* Ni$_5$Ag [#123], in the Ni$_5$Cu lattice: DFT-r2SCAN (remark: without LO-TO splitting) highest phonon wavenumber at q = 0 (without LO–TO splitting) 337 cm-1
* NbHfAl [#74]: DFT-PBEsol (remark: without LO-TO splitting) highest phonon wavenumber at q = 0 (without LO–TO splitting) 465 cm-1
* CdSc2O4 [P-42m], on the lattice of CdGa2O4: DFT-HSE06 (remark: without LO-TO splitting) highest phonon wavenumber at q = 0 (without LO–TO splitting) 712 cm-1
* In$_3$Ga$_2$AsSb$_4$ [#160], [0001] axis strained uniaxially by -2.25%: DFT-PBEsol (remark: without LO-TO splitting) highest phonon wavenumber at q = 0 (without LO–TO splitting) 241 cm-1
* Sc$_3$GeS$_2$ [#164]: PET-OMAD-S (machine-learned potential) (remark: without LO-TO splitting) highest phonon wavenumber at q = 0 (without LO–TO splitting) 328 cm-1
* MoW$_2$N$_6$ [#21]: DFT-r2SCAN (remark: without LO-TO splitting) highest phonon wavenumber at q = 0 (without LO–TO splitting) 1189 cm-1
* Ta$_2$Cr$_3$Mn [#166]: DFT-HSE06 (remark: without LO-TO splitting) highest phonon wavenumber at q = 0 (without LO–TO splitting) 400 cm-1
* zinc-blende AlP [F-43m], +1.2% uniaxial strain along [111]: r²SCAN+D3(BJ)-ATM (remark: without LO-TO splitting) highest phonon wavenumber at q = 0 (without LO–TO splitting) 442 cm-1; vs expt.: unstrained AlP (sphalerite, F-43m): zone-centre TO phonon = 439 cm⁻¹ (298 K)
* Y$_2$In$_2$AlN$_5$ [#166]: DFT-r2SCAN (remark: without LO-TO splitting) highest phonon wavenumber at q = 0 (without LO–TO splitting) 643 cm-1
* ScZnInO4 [Imma]: PET-OMat-S (machine-learned potential) (remark: without LO-TO splitting) highest phonon wavenumber at q = 0 (without LO–TO splitting) 584 cm-1
* Sc$_3$In$_2$GaN$_6$ [#164]: PET-OMAD-S (machine-learned potential) (remark: without LO-TO splitting) highest phonon wavenumber at q = 0 (without LO–TO splitting) 618 cm-1
* SrAgBi [P63mc]: DFT-r2SCAN (remark: without LO-TO splitting) highest phonon wavenumber at q = 0 (without LO–TO splitting) 135 cm-1
* TaW$_2$Cr [#44]: DFT-HSE06 (remark: without LO-TO splitting) highest phonon wavenumber at q = 0 (without LO–TO splitting) 317 cm-1
* SnGeAs2 [I-42d], on the lattice of ZnGeAs2: DFT-r2SCAN (remark: without LO-TO splitting) highest phonon wavenumber at q = 0 (without LO–TO splitting) 272 cm-1
* TiCu$_2$Ge [#123]: SevenNet-l3i5 (machine-learned potential) (remark: without LO-TO splitting) highest phonon wavenumber at q = 0 (without LO–TO splitting) 239 cm-1
* KLiTe [#187]: SevenNet-0 (machine-learned potential) (remark: without LO-TO splitting) highest phonon wavenumber at q = 0 (without LO–TO splitting) 304 cm-1
* SeOF$_2$ [#11], under 1 GPa pressure: PBEsol+D3 (remark: doubtful: it relaxed to a cell whose proportions differ from the given one's by over 8%; without LO-TO splitting) highest phonon wavenumber at q = 0 (without LO–TO splitting) 930 cm-1
* Sb$_2$SiO$_5$ [#36]: DFT-PBEsol (remark: without LO-TO splitting) highest phonon wavenumber at q = 0 (without LO–TO splitting) 1037 cm-1
* GaSBr [#12], in the AlSBr lattice: BEEF-vdW (remark: without LO-TO splitting) highest phonon wavenumber at q = 0 (without LO–TO splitting) 350 cm-1
* Sc$_2$GaP [#63]: PET-OMat-S (machine-learned potential) (remark: without LO-TO splitting) highest phonon wavenumber at q = 0 (without LO–TO splitting) 355 cm-1
* SnSO [P21212]: r²SCAN+rVV10 (remark: without LO-TO splitting) highest phonon wavenumber at q = 0 (without LO–TO splitting) 576 cm-1
* SrAl$_2$Te$_4$ [#125], (110)-plane biaxial strain: -3%: DFT-PBEsol (remark: without LO-TO splitting) highest phonon wavenumber at q = 0 (without LO–TO splitting) 370 cm-1
* Sn8PbSi [I-4]: DFT (LDA) (remark: without LO-TO splitting) highest phonon wavenumber at q = 0 (without LO–TO splitting) 320 cm-1
* CsRbLi4F6 [Cmmm]: DFT-r2SCAN (remark: without LO-TO splitting) highest phonon wavenumber at q = 0 (without LO–TO splitting) 453 cm-1